Simulation summary

- substrate-free ZrO2 film 6 cation layers thick, cut parallel to the (-111) plane of the monoclinic P21/c crystal, unpassivated, 44 Å² cell containing 1 Zn_Zr and 1 oxygen vacancy, dopants in the first cation layer at the surface: r²SCAN on r²SCAN+rVV10 geometries (remark: the same calculation in r2SCAN+rVV10 missed its lab check) E_seg (vs. film center, < 0 favorable) -1.724 eV per Zn
- self-supporting (101)-cut sheet of tetragonal anatase (I41/amd) TiO2 made up of 6 layers of cations, 2×1 cell with bare faces: 1 Zn substituted for Ti, 1 V_O, 39 Å² cell, dopant layer = 2nd cation layer from the surface: r²SCAN+rVV10 (remark: this method missed its lab check) E_seg (vs. film center, < 0 favorable) -0.180 eV per Zn